Computed values

Experimentally, Mn3Ge (D0_22, I4/mmm) has a saturation moment per atom of 0.23 μB (298 K, composition Mn3.4Ge). Calculations on Mn₃Ge in Fm3̄m, No. 225 with DFT (PBEsol) (remark: doubtful) yield a magnetic moment per atom of 0.26 μ_B/atom.

Calculations on an atomically thin sheet of MoSeTe in P6₃mc, No. 186 (4-layer-thick film) with sX-LDA yield a calculated energy band gap of 0.00 eV.

With DFT (r2SCAN), we obtain for Ca₂Au₃Sn₂ in C2/m, No. 12 a lattice parameter a of 8.318 Å, a length of lattice vector b of 4.803 Å and a c lattice constant of 16.28 Å.

Calculations on Ru₂Ir₂CuAl₃ in R3̄m, No. 166 with DFT (r2SCAN) yield a density of states within about 0.2 eV of the Fermi energy of 0.630 states/eV per atom.